DFT results

Ra2BaSr3Se6 (Cm) was studied in PET-MAD-S 1.6 (machine-learned potential), where its Voigt–Reuss–Hill shear modulus equals 24.19 GPa, its Hill Young's modulus EH equals 60.07 GPa, its highest zone-center phonon frequency of the computed cell equals 180.5 cm^-1, its mixing energy relative to RaSr₂Se₃ and RaBa₂Se₃ in the P3̄m1 structure equals 4.807 meV/atom, its ν_VRH equals 0.242 and its speed of sound (longitudinal, polycrystalline) equals 3.665 km s⁻¹.